DFT-r2SCAN gives an unsupported 3.06-nm-thick nanosheet with (111) faces, made of NiAl (Pm-3m, no. 221) (37 atomic layers, both faces Al-terminated, 300 K, current along [1-21]) (remark: not checked against measurements) a ballistic conductance per width (Fermi level shifted by -0.2 eV) of 28.2 G₀/nm, a ballistic conductance per width (Fermi level shifted by -0.1 eV) of 26.5 G₀/nm, a ballistic conductance per width (Fermi level shifted by +0.1 eV) of 28.0 G₀/nm and a ballistic conductance per width (Fermi level shifted by +0.2 eV) of 26.8 G₀/nm.

PBEsol on r2SCAN+rVV10 geometries gives a shorted capacitor of wurtzite Al0.67Sc0.33N (0001) between Ti-ended TiN(111) electrodes (8 cation planes thick, ordered alloy with zigzag chains of the rarer cation, rock-salt TiN strained to fit the film, abrupt single-domain model, with 1 N added for each outermost cation at its top interface) (remark: not checked against measurements; the electrode is strained by up to 5.6%; an electrode reconstructed; such voltages were far off in lab checks, mostly with the wrong sign) a built-in voltage (top electron barrier minus bottom, at zero displacement field) of 0.83 V.

RPBE//r2SCAN+rVV10 gives the etch step *WBr2 + *Br → WBr3(g) (the W is an adatom, and takes Br from the terrace) on W(110) with 3.5×10¹⁴ Br/cm² on its terrace (1.13 nm² cell) (remark: not checked against measurements; the open-shell product is less sure) a reaction energy (to the separated products) of 4.76 eV and a desorption energy of the gaseous product of 4.19 eV.

B3LYP-D4/C-PCM with no outer waters gives [Fe(C<sub>2</sub>H<sub>7</sub>NO)(H<sub>2</sub>O)<sub>5</sub>]³⁺(aq) (octahedral, sextet, ligand bound by 1 alcohol O, protonated at amine N; ligand, in any protonation state: ethanolamine) a bond length from Fe to the ligand's alcohol O of 1.795 Å, a shortest bond length from Fe to water of 2.087 Å and a longest bond length from Fe to water of 2.162 Å.

r2SCAN+rVV10 gives AlCl3 adsorbed on bare monoclinic HfO2(001) (coverage 0.95 per nm², intact) (remark: the surface is metastable, as it has a lower form; at best metastable, as a reacted form is lower in r2SCAN+rVV10) a shortest bond from adsorbate Cl to surface Hf of 2.54 Å, a shortest bond from adsorbate Al to surface O of 1.83 Å and a largest change in Al-Cl bond length on adsorption of 0.326 Å.

B3LYP-D4/C-PCM gives the first transition state in the aqueous cleavage of the Ge-O bond of Ge(OH)3-OSi(OH)3 (a cluster model of SiGe's oxide) by acid hydrolysis with H3O⁺ (3 further explicit waters, etchant at 1 mol/L, associative path; at this point: Ge-O forms) a Ge-O distance (bond to the leaving group) of 1.765 Å, a magnitude of the imaginary frequency of 79 cm-1, a Ge-O distance (forming bond) of 2.457 Å and an angle between the forming bond and the bond to the leaving group of 82 degrees.

RPBE//rev-vdW-DF2 predicts that the CNC(CH2)NC/Ni(111) adsorption system (remark: the same calculation in rev-vdW-DF2 missed its lab check) has a formation energy (against CH4(g), NH3(g) and H2(g)) of 7.74 eV.

DD-PBE0 on HSE06 geometries gives a vanadium dopant on a Zn site in zincite (ZnO) (charge +2, spin 1/2, about Cs symmetry, nucleus: O with 4 Zn at 1.95 to 1.99 Å, 3.79 Å from the atom with the most spin, mean of 2 alike) an isotropic ¹⁷O hyperfine coupling a of -0.83 MHz, an axial ¹⁷O hyperfine coupling b (A∥ = a + 2b) of -0.27 MHz, a quadrupole coupling eQVzz/h of ¹⁷O of 0.36 MHz and a net spin on the atom (in its Voronoi cell) of 0.001 electrons.

DFT-r2SCAN gives the Co<sub>Al</sub> defect in TiAl<sub>3</sub> (I4/mmm, no. 139) (the lowest of the inequivalent sites) a Bader charge of Co of -1.21 e, a magnetic moment of Co of 1.61 μB, a relaxation volume of -4.3 Å³, a shortest Co-Al distance of 2.63 Å and a shortest Co-Ti distance of 2.85 Å.

r2SCAN+rVV10 gives the reaction SbH3(g) → SbH2* + H* (dissociative adsorption) at two bonded surface atoms (bare Si and bare Si) on otherwise H-covered Si(110) (1.25 nm² cell) (remark: not checked against measurements) an adsorption energy before reaction (negative if bound) of -0.53 eV and a reaction energy (from the separated reactants to the product) of -2.78 eV.

rev-vdW-DF2//r2SCAN+rVV10 gives the etch step (*Ge)GeF3 + HF(g) + H2O(g) → *GeH + GeF4(g) + H2O(g) (HF breaking the last Ge-Ge back bond, with H2O as the proton's relay; once the site has reacted with 2 HF) on Si0.5Ge0.5(100)-(2×1), with one H on each dimer atom (1.22 nm² cell) (remark: r2SCAN+rVV10 missed its lab check on barriers; one random arrangement of the alloy) an activation barrier (from the adsorbed state) of 2.03 eV, a transition-state energy (relative to the separated reactants) of 1.12 eV and a reverse barrier (from the adsorbed products) of 0.73 eV.

RPBE on rescaled PBEsol geometries gives cleavage through a sheet of interstitial H in the (0001) plane of Co (P63/mmc) (9.56 H per nm² or 1 per 2 primitive cells of the plane, neutral cell, cut between atomic planes 1.98 Å apart) (remark: not checked against measurements) a change in the rigid work of separation per H atom (from the pure crystal's) of -0.57 eV, a peak traction (in rigid separation, estimated at PBEsol's peak opening) of 25.8 GPa and a relative change in the peak traction (from the pure crystal's, estimated at PBEsol's peak opening) of -10.6 %.

r2SCAN+rVV10 predicts that a single N adatom on Ir(111) (remark: this method missed its lab check on barriers) has a hopping diffusion barrier in the easiest direction of 0.734 eV.

LAK on r2SCAN geometries gives an O atom (bonded to 1 In, 1 Ga and 1 Zn; 3.60 Å from the defect) at an O vacancy (charge +2; the missing O was bonded to 1 In, 1 Ga and 1 Zn; nearest metals Ga at 2.1 Å, Zn at 2.1 Å, In at 2.5 Å, Ga at 3.0 Å and Zn at 3.4 Å) in InGaZnO<sub>4</sub> in the amorphous phase (remark: such values missed their lab check; a learned potential made the glass) a quadrupole coupling C_Q of ¹⁷O of 5.12 MHz.

r2SCAN+rVV10 predicts that SF<sub>6</sub> adsorbed on α-cristobalite SiO<sub>2</sub>(101) with a mixed termination of 2.4 trimethylsiloxy and 2.4 OH nm⁻² (coverage 0.61 per nm², intact) (remark: not checked against measurements; one of several forms of this termination) has an adsorption energy (negative if bound) of -0.25 eV.

DD-PBE0 on HSE06 geometries predicts that the (B<sub>Al</sub> + V<sub>Al</sub>) complex in wurtzite AlN (P6<sub>3</sub>mc, no. 186) (charge -2, spin 1/2, about C1 symmetry, nucleus: B with 4 N at 1.59 to 1.68 Å, part of the defect, 1.59 Å from the atom with the most spin) has an isotropic ¹¹B hyperfine coupling a of -23.1 MHz, an axial ¹¹B hyperfine coupling b (A∥ = a + 2b) of 2.77 MHz, a quadrupole coupling eQVzz/h of ¹¹B of 0.39 MHz and a net spin on the atom (in its Voronoi cell) of -0.012 electrons.

PBE0-D3(BJ)//ωB97X-D3(BJ) gives the product complex of the gas-phase ligand exchange In(CH3)3 + SiCl4 → In(CH3)2Cl + SiCl3CH3 (singlet) (remark: not checked against measurements) an enthalpy at 298 K relative to the separated reactants of -123.0 kJ/mol.

DFT-PBEsol predicts that a (310) slab of WSi<sub>2</sub> (C11b structure, unreconstructed, vicinal to (110)) (remark: not checked against measurements) has a work function of 4.72 eV.

LAK on r2SCAN geometries gives an O atom (bonded to 2 In, 1 Ga and 1 Zn; to 1 In, 1 Ga and 1 Zn without the defect; 3.17 Å from the defect) at interstitial H (charge -1; as a hydroxyl; nearest metals In at 2.7 Å, In at 2.8 Å, In at 2.9 Å, Ga at 2.9 Å and Zn at 3.1 Å) in amorphous In-Ga-Zn-O (In:Ga:Zn = 3:1:1) (remark: such values missed their lab check; a learned potential made the glass; it may ionize in a larger cell; metals trap two of the electrons, and in HSE06 such forms are almost never as stable as charge +1; includes a lasting rearrangement of the glass; the sign means little, as η is near 1) a quadrupole coupling C_Q of ¹⁷O of 3.55 MHz.

ωB97M-V/SMD//B3LYP-D4 with no outer waters gives the aqueous conversion of [VOCl2(H2O)3] (distorted octahedral, doublet) to [VOCl2(H2O)2] (square pyramidal, doublet) (balanced by liquid water) (remark: not checked against measurements) a standard Gibbs energy change at 25 °C of 2.2 kJ/mol.

r2SCAN-D4//ωB97X-D3(BJ) predicts that gaseous In(acac)3 (name: tris(acetylacetonato)indium) (remark: not checked against measurements) has a vertical ionization energy of 7.48 eV, an adiabatic ionization energy of 7.47 eV, an adiabatic electron affinity of 0.37 eV and an anion vertical detachment energy of 0.81 eV.

harmonic transition-state theory on RPBE//rev-vdW-DF2 gives the reaction cyclo[CH(SiCl3)CHCHCHCH]* → cyclo[CH(SiCl2)CHCHCHCH]* + Cl* on Si-terminated hexagonal MoSi2(10-11) (remark: the barrier may be too low, as DFT didn't follow the whole path) a log10 of the forward rate constant in s⁻¹ (200 °C) of -2.9, a log10 of the forward rate constant in s⁻¹ (300 °C) of -0.1, a log10 of the forward rate constant in s⁻¹ (400 °C) of 1.8, a log10 of the backward rate constant in s⁻¹ (300 °C, per site at unit coverages) of -1.9 and a log10 of the reaction probability per collision from the gas (300 °C) of -17.5.

r2SCAN on HSE06 geometries predicts that the (Fe<sub>Ga</sub> + H<sub>i</sub>) complex in wurtzite GaN (charge 0, spin 2, about Cs symmetry, nucleus: H with 1 N at 1.02 Å and 1 Fe at 1.87 Å, part of the defect, 1.87 Å from the atom with the most spin) has an isotropic ¹H hyperfine coupling a of -0.21 MHz, an axial ¹H hyperfine coupling b (A∥ = a + 2b) of 9.16 MHz and a net spin on the atom (in its Voronoi cell) of 0.008 electrons.

rev-vdW-DF2 gives cyclo[CCCHCH(O)CHCH] adsorbed on Ru(10-15) a net Bader charge on the adsorbate of -1.29 e, a work function change on adsorption (one adsorbate per 1.35 nm²) of -0.22 eV and a highest harmonic wavenumber of the adsorbate of 3052 cm-1.

HSE06 (partly with r2SCAN force constants) + T-matrix and Boltzmann transport predicts that the Mo<sub>C</sub> defect in 4H-SiC (4H polytype, hexagonal (h) C site, charge +2, Mo relaxed off the site, like an interstitial beside a vacancy, no free-carrier scattering, 1e20 defects/cm³, 300 K, relaxation-time approximation) (remark: the same calculation in r2SCAN missed its lab check on dopants that give free carriers; the defect's scattering is probably a little low; from a small supercell, whose images affect the defect strongly) has a phonon frequency (below which 50% of the heat is carried) of 2.1 THz and a phonon mean free path (below which 50% of the heat is carried) of 2100 nm.

transition-state theory on ωB97M-V//PBE0-D3(BJ) predicts that the gas-phase reaction Ti(NMe2)4 + HF → TiF(NMe2)3 + HNMe2 (remark: not checked against measurements; the reactants first form a complex; the barrier from the reactants' complex may be much higher) has a log10 of the rate per molecule in s⁻¹ under 100 Pa of the co-reactant (200 °C) of 6.5, a log10 of the rate per molecule in s⁻¹ under 100 Pa of the co-reactant (300 °C) of 5.8 and a log10 of the rate per molecule in s⁻¹ under 100 Pa of the co-reactant (400 °C) of 5.3.

r2SCAN+rVV10 predicts that Pd_6 on 2D hexagonal BN (monolayer) (lowest heaped or upright form) has a shortest Pd-Pd distance within the cluster of 2.53 Å, a shortest distance to a surface N atom of 2.34 Å, a net Bader charge on the cluster of 0.09 e, a net Hirshfeld spin moment on the cluster of 1.9 μB and an adhesion energy against the free cluster frozen in this shape (positive if bound) of 1.98 eV.

rev-vdW-DF2//r2SCAN+rVV10 gives the reaction HF(g) → HF(surface, split or whole) on initially clean amorphous Al<sub>2</sub>O<sub>3</sub> after adsorption of 5.4 HF/nm² (1.11 nm² cell) (remark: not checked against measurements; a rebuilt layer, which a real surface needn't reach; one patch of a glass that a learned potential made; the slab may be too thin) a mean reaction energy (from zero up to this coverage) of -1.65 eV and a mean reaction energy (from 2.7 per nm² up to this coverage) of -1.13 eV.

transition-state theory on CCSD(T)//PBE0-D3(BJ) predicts that the gas-phase reaction Ni(dmap)2 + HF → NiF(dmap) + Hdmap (dmap: 1-dimethylamino-2-propoxo) (remark: not checked against measurements; the saddle lies below the separated products; a ground state's spin is unsure; the reactants first form a complex; the products need a change of spin; the barrier from the reactants' complex may be much higher) has a log10 of the rate per molecule in s⁻¹ under 100 Pa of the co-reactant (200 °C) of 1.4, a log10 of the rate per molecule in s⁻¹ under 100 Pa of the co-reactant (300 °C) of 2.2 and a log10 of the rate per molecule in s⁻¹ under 100 Pa of the co-reactant (400 °C) of 2.3.

rev-vdW-DF2 gives TiCp(NH)Cl adsorbed on N/Ti-terminated TiN(100) a net Bader charge on the adsorbate of -0.43 e, a work function change on adsorption (one adsorbate per 1.07 nm²) of 0.21 eV and a highest harmonic wavenumber of the adsorbate of 3418 cm-1.

DD-PBE0 on r2SCAN+rVV10 geometries predicts that rutile TiO<sub>2</sub> codoped with 1 Mg_Ti and 2 Ta_Ti per 16 f.u. (lowest arrangement found, stress-free, space group Cm) (remark: not checked against measurements; the rutile cell can't hold a distortion that may lower it) has a computed band gap of 3.12 eV.

LAK on r2SCAN geometries gives an In atom (bonded to 5 O; to 6 O without the defect; 2.45 Å from the defect) at an O vacancy holding two H (charge +2; as one H on metal and a hydroxyl; the missing O was bonded to 2 In and 2 Zn; nearest metals Zn at 1.8 Å, In at 2.1 Å, In at 2.4 Å, Zn at 3.0 Å and Ga at 3.4 Å) in amorphous In-Ga-Zn-O (In:Ga:Zn = 1:1:2) (remark: such values missed their lab check, which had only other elements; a learned potential made the glass) a quadrupole coupling C_Q of ¹¹⁵In of -239 MHz.